Calculated properties

## clean TiN(100), dimethylbis(methylcyclopentadienyl)hafnium adsorbed, A = 1.78 nm² per cell
optB88-vdW//r²SCAN+rVV10 results
remark: not checked against measurements
energy of molecular adsorption, with negative values meaning bound: -1.21 eV

## bare W(110) surface, tris(methylcyclopentadienyl)yttrium adsorbed, cell footprint 1.13 nm², gas pressure set to 10 Pa
transition-state theory on r²SCAN+rVV10 results
remark: crowded by its periodic images; the adsorbed molecule has a nearly broken bond
log10 θeq of the intact molecule at 250 °C, neglecting reactions: 0.0

## amorphous SiO2 with a methylated surface, used as a model of SiOCH, having 2.8 Si-CH3 and 1.4 OH per square nanometer, dicobalt hexacarbonyl tert-butylacetylene adsorbed, A = 1.45 nm² per cell
rev-vdW-DF2//r²SCAN+rVV10 results
remark: not checked against measurements; one patch of a glass that a learned potential made; the slab may have a lower form
energy of molecular adsorption, with negative values meaning bound: -0.66 eV

## OH-terminated amorphous HfO2 (6.7 OH nm⁻²), reaction Hf(NMe2)4 → HfC8H24N4(H)* (in which the surface's O-H bond parts, with what it took from the surface in brackets; Hf(NMe2)4 = tetrakis(dimethylamido)hafnium) at a full inhibitor layer of 1-octanethiol (bound by OctSH + OH* → C8H17S* + H2O; 4.2 per nm²), A = 1.19 nm² per cell
r²SCAN+rVV10 results
remark: not checked against measurements; from a constrained structure, not a true saddle; one patch of a glass that a learned potential made
transition-state energy relative to the separated reactants: 3.09 eV
activation barrier from the adsorbed state: 3.76 eV

## β-Si3N4(0001) surface with 6.0 Cl atoms and 6.0 NH groups per nm², reaction Cl* + MoF6 → F* + MoF5Cl, A = 1.50 nm² per cell
HSE06-D3(BJ)//r²SCAN+rVV10 with a ωB97M-V cluster correction results
remark: not checked against measurements
reaction energy before product desorption, relative to the separated reactants: -0.61 eV
reaction energy from the separated reactants to the separated products: -0.20 eV
gaseous product desorption energy: 0.41 eV

## bare Ru(0001) surface, reaction [C2H3O2]* + CoCp(CO)2 → [C2H3O2]Co(C5H5)(CO)* + CO (CoCp(CO)2 = dicarbonyl(cyclopentadienyl)cobalt) at a full inhibitor layer of acetic acid (bound by AcOH → C2H3O2* + ½ H2; 7.6 per nm²), A = 1.57 nm² per cell
r²SCAN+rVV10 results
remark: not checked against measurements; its electronic state is in doubt
transition-state energy relative to the separated reactants: 1.93 eV
activation barrier from the adsorbed state: 2.40 eV

## bare Cu(111), reaction Ru(chd)(CO)3 → Ru(chd)(CO)2* + CO* (Ru(chd)(CO)3 = tricarbonyl(1,3-cyclohexadiene)ruthenium) at a full inhibitor layer of butanethiol (bound by BuSH → C4H9S* + ½ H2; 6.1 per nm²), less one molecule per cell,, 1.48 nm² cell, gas at 10 Pa
transition-state theory on optB88-vdW//r²SCAN+rVV10 results
remark: not checked against measurements; the product can fall back, so it assumes a further step that takes 1 s; with estimated vibrations
log10 of net reaction events per site per second at 150 °C, disregarding competing reactions: -39.8
log10 of net reaction events per site per second at 250 °C, disregarding competing reactions: -34.9
log10 of net reaction events per site per second at 350 °C, disregarding competing reactions: -31.6

## Si(100)-(2×1), with one H on each dimer atom, carrying the product of Si-H* + Ru(C6H6)(chd) → Si-Ru(C6H6)(chd·H)*, H2 adsorbed, A = 1.18 nm² per cell
r²SCAN+rVV10 results
remark: not checked against measurements
energy of molecular adsorption, with negative values meaning bound: -0.07 eV

## amorphous Al2O3 with 7.2 OH per nm², carrying the product of O-H* + CoCp2 → O-Co(C5H5)* + CpH, reaction Co(C5H5)* + H2 → CoH(C5H5)* + H* (with that H on an atom that held the fragment), 1.11 nm² cell, gas at 10 Pa
transition-state theory on optB88-vdW//r²SCAN+rVV10 results
remark: not checked against measurements; includes a rearrangement of the surface; its electronic state is in doubt; one patch of a glass that a learned potential made; the precursor's own reaction is doubtful; the product can fall back, so it assumes a further step that takes 1 s; the product is barely a minimum; the reference surface isn't in its lowest form; the slab has a lower form; with estimated vibrations
log10 of net reaction events per site per second at 150 °C, disregarding competing reactions: -16.3
log10 of net reaction events per site per second at 250 °C, disregarding competing reactions: -15.5
log10 of net reaction events per site per second at 350 °C, disregarding competing reactions: -15.0
log10 of net reaction events per site per second at 450 °C, disregarding competing reactions: -14.6

## Mo(110), with half a layer of O in threefold hollows (2×1), reaction Ru(EtCp)2 → C14H17Ru* + H* (by C-H scission, on the surface's metal atoms; Ru(EtCp)2 = bis(ethylcyclopentadienyl)ruthenium), 1.12 nm² cell
r²SCAN+rVV10 results
remark: not checked against measurements
reaction energy before product desorption, relative to the separated reactants: -1.32 eV

## oxidised-Co model wurtzite CoO(0001) with 5.7 bridging OH per nm² relative to amorphous SiO2 with 4.1 OH per nm², initial uptake of Hf(NO3)4 with no inhibitor, precursor pressure at the surface 10 Pa
transition-state theory on HSE06-D3(BJ)//r²SCAN+rVV10 (no better than guessing on published processes) results
remark: r2SCAN+rVV10 missed its lab check on sticking probabilities; first steps on ideal surfaces, not a film's selectivity; one patch of a glass that a learned potential made; the slab has a lower form; this approach missed its lab check on selectivity; uptake on oxidised Co may be too high
log₁₀(r(oxidised Co)/r(SiO2)), T = 150 °C: 3.4
log₁₀(r(oxidised Co)/r(SiO2)), T = 250 °C: 4.0
log₁₀(r(oxidised Co)/r(SiO2)), T = 350 °C: 4.3

## native cobalt oxide, modelled as wurtzite CoO(0001) with 5.7 bridging OH/nm², bis(ethylbenzene)molybdenum adsorbed, A = 1.40 nm² per cell
optB88-vdW//r²SCAN+rVV10 results
remark: not checked against measurements; this method nearly closes the oxide's gap
energy of molecular adsorption, with negative values meaning bound: -1.23 eV